Calculated properties

transition-state theory on RPBE//r2SCAN+rVV10 predicts that the reaction SiH2Cl2(g) + H* → SiH2Cl* + HCl(g) (exchange with a surface group; the two bonds swap partners) at a surface Ge atom on H-covered Ge(111) (lateral cell area of 1.25 nm²) (remark: not checked against measurements) has a log10 r (r in s⁻¹ per free site), from the gas phase at 1 Torr and 300 °C of -18.8, a log10 r (r in s⁻¹ per free site), from the gas phase at 1 Torr and 400 °C of -15.6 and a log10 r (r in s⁻¹ per free site), from the gas phase at 1 Torr and 500 °C of -13.3.
r2SCAN+rVV10 predicts that the etch step (*Si)2(*SiH)Si(OH) + HBr(g) → (*Si)2(*SiH)SiBr + H2O(g) (HBr replacing OH) on OH/H-terminated Si(100)-(2×1), one OH and one H per dimer, with the OH groups all on one side of the row (A = 1.18 nm² per surface cell) (remark: this method missed its lab check on barriers; a higher saddle may lie on the way; the saddle covers only a later part of the step) has an activation energy from the initial state of 0.49 eV, a ΔE_TS (relative to the separated reactants) of -0.03 eV and a largest cumulative energy rise from any state to a later one on the reaction and desorption pathway of 0.49 eV.
GGA-PBEsol predicts that the point defect Sᵢ in ruthenium aluminide (RuAl) in Pm3̄m, cubic (remark: not checked against measurements; may not be converged with the cell's size) has a formation energy above that of the most favorable S site, at the Ru-rich extreme where the formation energy of a native defect falls to zero of 3.24 eV, a formation energy above that of the most favorable S site, at the Al-rich extreme where the formation energy of a native defect falls to zero of 2.11 eV and an E_f − E_f,min for S sites at mid-range chemical potentials of 2.68 eV.
r2SCAN+rVV10 gives rock salt AlN with Ca on 16.7% of the cation sites and V on 8.33% of the cation sites (stress-free, one quasi-random Al36Ca8V4N48 cell) (remark: not checked against measurements) an a-axis lattice parameter of 4.222 angstrom.
r2SCAN+rVV10//rev-vdW-DF2 predicts that the reaction CHC(C)O* → CC(C)O* + H* on Ru(10-15) (remark: the same calculation in rev-vdW-DF2 missed its lab check) has a reaction barrier measured from the adsorbed reactant of 0.71 eV.
LAK on r2SCAN geometries predicts that an In atom (bonded to 5 O; 3.77 Å from the defect) at an O vacancy (charge 0; the missing O was bonded to 2 In and 1 Ga; nearest metals In at 1.7 Å, In at 2.3 Å, Ga at 2.4 Å, Ga at 3.1 Å and Zn at 3.5 Å) in amorphous In-Ga-Zn oxide (In:Ga:Zn = 3:1:2) (remark: such values missed their lab check, which had only other elements; a learned potential made the glass; it may ionize in a larger cell) has a quadrupole coupling constant C_Q of ¹¹⁵In of -315 MHz.
LAK ΔSCF on r2SCAN geometries gives a Ga atom (neighbours O at 1.85, 1.87 and 1.92 Å; H at 1.57 Å; nearest metal Zn at 3.04 Å; 1.57 Å from the defect) at an O vacancy holding two H (charge +2; as one H on metal and a hydroxyl; the missing O was bonded to 2 In and 1 Ga; nearest metals Ga at 1.8 Å, In at 2.4 Å, Zn at 2.9 Å, In at 3.0 Å and In at 3.7 Å) in amorphous InGaZnO₄ quenched at 270 K/ps (remark: not checked against measurements; a learned potential made the glass; without the cell's charged background, about 0.2 eV higher per unit of positive charge) a core-electron binding energy shift ΔCEBE of Ga 2p from the Ga mean in the defect-free film of 0.18 eV.
PBE0-D3(BJ)//ωB97X-D3(BJ) predicts that the gas-phase dissociative ionization e⁻ + IrCl2Br → IrClBr + Cl⁺ + 2 e⁻ (remark: not checked against measurements) has a thermochemical threshold at 0 K of 15.60 eV.
r²SCAN gives an O atom (bonded to 1 In and 2 Ga; 2.81 Å from the defect) at interstitial H (charge -1; as a hydroxyl; nearest metals Ga at 2.4 Å, In at 2.5 Å, In at 2.8 Å, Ga at 2.9 Å and Ga at 3.0 Å) in amorphous In-Ga oxide (In:Ga = 1:2) (remark: not checked against measurements; a learned potential made the glass; it may ionize in a larger cell; metals trap two of the electrons, and in HSE06 such forms are almost never as stable as charge +1; without the cell's charged background, about 0.2 eV higher per unit of positive charge; with the core hole its sign may differ) an initial-state O 1s binding energy relative to the average for oxygen in the defect-free film of 0.44 eV and an initial-state oxygen 1s core-electron binding energy minus that of the same atom without the defect of 0.06 eV.
LAK on r2SCAN geometries predicts that a Zn atom (bonded to 4 O at 1.93 to 2.01 Å) (the lower in coupling of 2 such) in amorphous In-Zn-O with In:Zn = 1:5 (pristine, quenched model 1) (remark: such values missed their lab check; a learned potential made the glass) has a ⁶⁷Zn quadrupolar coupling constant C_Q of -19.5 MHz.
r2SCAN + T-matrix and Boltzmann transport gives the point defect Siᵢ in indium phosphide (InP) (+2 charge state, excluding phonon scattering by free carriers) (remark: this method missed its lab check on dopants that give free carriers; the defect's scattering is probably a little low) a defect concentration n_d that lowers κ_L by 10% at 300 K of 3.4e+18 cm^-3 and a defect concentration n_d that lowers κ_L by 50% at 300 K of 5.4e+19 cm^-3.
ωB97M-V/SMD//B3LYP-D4 with 12 explicit outer waters plus a DLPNO-CCSD(T) correction found without them predicts that the aqueous equilibrium [TiCl(OH)(H2O)4]²⁺ ⇌ [TiOCl(H2O)4]⁺ + H⁺ (remark: the same calculation in ωB97M-V/SMD missed its lab check; the method's mean absolute error on like measurements is 1.9 log units) has an ionisation constant pKa at 25 °C of -8.1.
r2SCAN-D4//ωB97X-D3(BJ) gives the electron-induced loss of a singly charged oxygen cation from gas-phase SO₂F leaving neutral SOF and 2 free electrons (remark: not checked against measurements) a thermochemical threshold at 0 K of 17.59 eV.
HSE06-D3(BJ)//r2SCAN+rVV10 gives the ligand transfer F* + GeCl4 → Cl* + GeFCl3, which hands Cl to a top Zr atom (originally bonded to 5 F and 3 O) on fluorinated monoclinic ZrO₂(1̄11) surface at a F coverage of 18.0 nm⁻² (A = 1.33 nm² per surface cell) (remark: not checked against measurements; the starting site has a lower form; the surface is metastable, as it has a lower form) an adsorption energy of the unreacted molecule (negative = exothermic) of -0.61 eV, a net reaction energy including product desorption, relative to the separated reactants of 0.45 eV, a reaction energy from the separated reactants to the adsorbed products, before desorption of 0.19 eV and a desorption energy of the gaseous reaction product of 0.27 eV.
r2SCAN+rVV10 predicts that Y in place of Hf paired with a vacancy of O at the 180° domain wall on (010) in polar orthorhombic (Pca21) HfO2 (with the tetragonal pattern reversed and the polar layers in register, which is locally Pbca, charge +1, defect at (0, 0, 0) and (-0.25, -0.25, -0.25) of the non-polar parent's cell, 3-fold O site, one defect per 53 Å² of wall, wall moving with oxygen crossing the cation plane) (remark: not checked against measurements) has an E_b of the pristine domain wall (same wall area) of 0.826 eV.
rev-vdW-DF2//r2SCAN+rVV10 predicts that H₂S on clean monoclinic WO₃(001) (molecular adsorption, coverage 0.92 nm⁻²) (remark: not checked against measurements) has an adsorption energy (negative if bound) of -0.78 eV.